rev-vdW-DF2 run on CHNH2 adsorbed on Ru(0001) finished: shortest bond from adsorbate C to surface Ru = 2.08 Å, shortest bond from adsorbate N to surface Ru = 2.15 Å, C-H bond length within the adsorbate = 1.10 Å, C-N bond length within the adsorbate = 1.48 Å, N-H bond length within the adsorbate = 1.03 Å